Calculated properties

A Sc dopant on a Sn site (Sc_Sn) in rutile SnO₂ (charge 0, spin 1/2, about Cs symmetry, nucleus: Sn with 6 O at 2.00 to 2.16 Å, 2.16 Å from the atom with the most spin) was studied in r2SCAN on HSE06 geometries (remark: the isotropic part lacks core polarization), where its Fermi contact term of the ¹¹⁹Sn hyperfine interaction equals 134 MHz and its axial component b of the tin-119 hyperfine tensor (A∥ = A_iso + 2b) equals 4.43 MHz.